Calculated properties

Re on Ru's site in amorphous Ru50Ti50 (mean over sites) was studied in r2SCAN (remark: a learned potential made the glass), where its Bader charge on the Re atom equals -1.11 e, its volume assigned to rhenium by Bader partitioning of the charge density equals 20.9 Å^3, its on-site magnetic moment of Re equals 0 μB and its NN distance around Re equals 2.55 angstrom.
Vacancy-mediated migration of La in Ni2Al3 [P-3m1, trigonal] (occupying the Ni lattice site, associated with a missing Ni atom) was studied in r2SCAN (remark: not checked against measurements; the host rearranges differently round the pair and the lone vacancy; in the lowest pair an atom of Al has filled the Ni vacancy and left its own site empty), where its solute–vacancy binding energy (positive = attractive) equals 1.29 eV.
Within harmonic transition-state theory on r2SCAN+rVV10//rev-vdW-DF2, the reaction Ni(EtCp)2* → Ni(cyclo[C(CHCH3)CHCHCHCH])(EtCp)* + H* on Ni/Si-terminated NiSi(111) precovered with 3.9 CH3 per nm² (slab cell with a surface area of 1.54 nm²) (remark: the same calculation in rev-vdW-DF2 missed its lab check on clean surfaces' barriers; may be too fast, as any rise to the separated fragments isn't counted) is found to have a lg(k_fwd/s⁻¹) at 200 °C of 4.2, a lg(k_fwd/s⁻¹) at 300 °C of 5.8 and a lg(k_fwd/s⁻¹) at 400 °C of 7.0.
Within rev-vdW-DF2, a single V adatom on monolayer 1T-SnS2 (remark: the same calculation in r2SCAN+rVV10 missed its lab check on barriers) is found to have a lowest-barrier direction's hop activation energy of 1.470 eV.
The ligand transfer F* + HCl → Cl* + HF, which hands Cl to a top Al atom (originally bonded to 2 O and 2 F) on fluorinated alpha-Al2O3(0001), 10.2 F/nm² (1.37 nm² slab cell) was studied in RPBE//r2SCAN+rVV10 (remark: r2SCAN+rVV10 missed its lab check on barriers; a more strongly bound state lies off this path; no saddle was found; the starting site has a lower form), where its overall activation barrier including product desorption (maximum energy increase from any state to a subsequent one) equals 0.46 eV.
A C atom (in C5HF6O2; bonded to 3 F and C; C-F 1.33 to 1.34 Å, C-C 1.54 Å) of reacted hexafluoroacetylacetone (enol) (split into C5HF6O2 (on Hf) and H (on O)) on fluorinated monoclinic HfO2(001), with 7.6 bridging F per nm² (coverage 0.95 per nm²) was studied in r2SCAN ΔSCF on r2SCAN+rVV10 geometries (remark: not checked against measurements; one of several forms of this termination; the surface is metastable, as it has a lower form; other products may be lower), where its shift in C 1s binding energy from that of C bonded to 3 F and C in hexafluoroacetylacetone vapor (1.32, 1.34, 1.35 and 1.54 Å from its non-hydrogen neighbors) equals -0.73 eV, its initial-state part of the C 1s shift (relative to C bonded to 3 F and C in gaseous Hhfac, 1.32, 1.34, 1.35 and 1.54 Å from its heavy neighbours) equals 0.26 eV and its final-state (screening) part of the C 1s shift (relative to C bonded to 3 F and C in gaseous Hhfac, 1.32, 1.34, 1.35 and 1.54 Å from its heavy neighbours) equals -0.99 eV.
An isolated 0.81 nm thick (112) slab of Pt2Si (diplatinum silicide) [I4/mmm, tetragonal] (4-layer slab at 300 K, current in the [1-10] direction) was studied in RPBE on rescaled r2SCAN geometries (remark: not checked against measurements), where its ballistic Landauer conductance per width equals 5.67 G₀/nm, its ballistic conductance per unit area equals 0.532 ×10¹⁵ S/m², its ratio of ballistic conductance per cross-sectional area to that of the bulk equals 0.999 and its CRTA conductivity divided by the bulk value at identical τ equals 0.679.
Within PW6B95-D3(BJ)//ωB97X-D3(BJ), the reactant complex of the gas-phase abstraction Ru(chd)(CO)3 + O → Ru(cyclo[CH2CHCHCHCHCH])(CO)3 + OH (triplet; chd: 1,3-cyclohexadiene) (remark: not checked against measurements) is found to have an enthalpy at 298 K with respect to the infinitely separated reactants of -114.9 kJ/mol.
Within PBEsol on r2SCAN geometries, sodium in place of an titanium atom in amorphous Ti35Al15N50 (mean of the per-site values) (remark: not checked against measurements; a learned potential made the glass; only 1 site gave a value; sites were chosen for an easy hop of the host's atom) is found to have a vacancy-mediated migration barrier into an adjacent Ti vacancy of 0.20 eV.
the gas-phase ligand exchange SiI2(CH3)(N(CH3)2) + HI → SiI3N(CH3)2 + CH4 was studied in transition-state theory with Eckart tunneling on PW6B95-D3(BJ)//ωB97X-D3(BJ) (remark: the same calculation in ωB97M-V missed its lab check on rates), where its base-10 logarithm of the limiting high-pressure rate constant k∞ in cm³ molecule⁻¹ s⁻¹ at 100 °C equals -39.0, its base-10 logarithm of the limiting high-pressure rate constant k∞ in cm³ molecule⁻¹ s⁻¹ at 200 °C equals -33.8, its base-10 logarithm of the limiting high-pressure rate constant k∞ in cm³ molecule⁻¹ s⁻¹ at 300 °C equals -30.3 and its base-10 logarithm of the limiting high-pressure rate constant k∞ in cm³ molecule⁻¹ s⁻¹ at 400 °C equals -27.9.
Within PBEsol on rescaled RPBE geometries, a Br interstitial defect in Ni (nickel) [Fm-3m, cubic] (FM, alternative low-energy site, Br with 7 Ni neighbors, 1.52 Å from the closest perfect-lattice Ni position) (remark: not checked against measurements; the small cell strains the interstitial, raising its energy) is found to have a site energy relative to the RPBE minimum, which has Br neighbouring 6 Ni and displaced host Ni, without zero-point correction of 0.05 eV.
A Tc substitutional on Si in alpha-quartz silicon dioxide [P3_221, trigonal] (total spin moment of 3 μB in the 0 charge state and 4 μB in the -1 charge state) was studied in HISS, where its mass-weighted displacement ΔQ between charge states 0 and -1 equals 5.05 amu^½ Å and its maximum atomic displacement between charge states 0 and -1 equals 0.45 angstrom.
InP(110) slab, initially bare, with I surface coverage of 4.1 atoms per square nanometre (1.47 nm² slab cell) was studied in r2SCAN+rVV10 (remark: a rebuilt layer, which a real surface needn't reach), where its initial mean Bader charge of surface In later bonded to 1 added I equals 0.90 e, its mean net atomic charge (Bader) after modification, surface In with 1 added I neighbours equals 1.01 e, its average backbond length to P before the modification for surface In bound to 1 of the added I (intact backbonds only) equals 2.538 angstrom and its average backbond length to P after the modification for surface In bound to 1 of the added I (intact backbonds only) equals 2.580 angstrom.
the loss of one O atom from adsorbed MoO2F2 to the Mo(110) surface, leaving MoOF2* and O*, at a CO precoverage of 10.7 per nm² (slab cell with a surface area of 1.12 nm²) was studied in rev-vdW-DF2 (remark: this method missed its lab check on clean surfaces' barriers; the layer rearranges into a higher form than its reference, and a lower one may exist), where its energy barrier for the surface reaction from the adsorbed initial state equals 1.13 eV.
Within PBEsol, Be-doped polar orthorhombic Hf0.5Zr0.5O2 (Pca2₁) with Be on 3.12% of cation sites and charge-compensating vacancies on 1.56% of O sites ((111) film, +2% biaxial strain, Zr16Hf15BeO63 SQS cell, homogeneous polarization switching with polar and spacer layers interchanged) (remark: not checked against measurements; another path to the same state is lower) is found to have an energy barrier to polarisation reversal, ΔEb of 67.1 meV per formula unit.
Ta interstitial migration in ZrSi2 (zirconium disilicide) [Cmcm, orthorhombic] (c < a < b setting) was studied in RPBE on r2SCAN geometries (remark: not checked against measurements), where its Em along [100] equals 1.95 eV, its migration barrier within the (010) plane equals 2.00 eV, its upper bound on the barrier to 3D long-range migration, Em equals 4.78 eV and its transition-state solution energy of Ta, highest saddle, vs. elemental bulk Ta equals 4.60 eV.